First-principles data

formula & space group & case & method & remark & result \\
\hline
rhombohedral NiAl6TiO12 & R-3 & (10-11) facet & DFT (r2SCAN) & - & γ_surf 1.67 J/m2 \\
tetragonal La16Ti15ReGe16 & I-42m & - & DFT (r2SCAN) & - & enthalpy of formation -0.72 eV per atom \\
tetragonal Ni8Si & I4/mmm & - & DFT (r2SCAN) & - & total magnetic moment per atom 0.43 Bohr magnetons per atom \\
trigonal TlSnSbO6 & P312 & - & DFT (r2SCAN) & - & shear modulus of elasticity 59 GPa; Young's modulus (Y) 155 GPa \\
hexagonal NiPdGe & P63/mmc & - & DFT (PBEsol) & - & shear modulus of elasticity 52 GPa; Young's modulus (Y) 143 GPa \\
rhombohedral Cs3BC7 & R-3m & - & r²SCAN+rVV10 & - & total magnetic moment per atom 0.00 Bohr magnetons per atom \\
Zr5AgIn2 & I4/mcm & (112) surface & DFT (r2SCAN) & - & γ_surf 1.58 J/m2 \\
orthorhombic ZnAlSbTe & Pmn21 & H_i center & r²SCAN+rVV10 & - & single-atom hydrogen binding energy in the host -1.57 eV; ΔV on adding one H atom -2.7 Å³; change in total magnetization of the cell upon insertion of one H atom 0.00 μB \\
Mn2Sc3AlO8 & P4332 & - & r²SCANh & - & computed min. direct gap 4.26 eV; ρ 4.10 g/cc; signed distance to the hull of all other phases (positive above) 18 meV atom⁻¹ \\
rhombohedral Ba4W3O12 & R-3m & (0001) facet & DFT (r2SCAN) & - & Ead (intact H2, r2SCAN) -0.10 eV \\
BaPd7ClF15 & R3 & (01-12) surface & DFT (r2SCAN) & may be polar & γ_surf 0.65 J/m2 \\
Ca3Ga3Ge2SbO14 & P321 & - & DFT (r2SCAN) & - & ρ 4.66 g/cc; signed distance to the hull of all other phases (positive above) 14 meV atom⁻¹; cohesive energy Ec 5.15 eV per atom \\
orthorhombic TaVO5 & Pnma & - & r²SCAN+rVV10 & - & total magnetic moment per atom 0.00 Bohr magnetons per atom \\
SrCaCdF6 & P-3m1 & - & DFT (r2SCAN) & - & total magnetic moment per atom 0.00 Bohr magnetons per atom \\
Li2Zr3Ta2C4N2 & R-3m & (0001) surface & DFT (r2SCAN) & - & γ_surf 0.52 J/m2 \\
orthorhombic Al2Se3 & Cmc21 & - & DFT (r2SCAN) & - & total magnetic moment per atom 0.00 Bohr magnetons per atom \\